{"formula": "Mo₂TiTaSi₄", "sg": "Pm, No. 6", "xc": "r2SCAN", "mean distance from the Ta site to its 7 nearest neighbours [Å]": 2.633}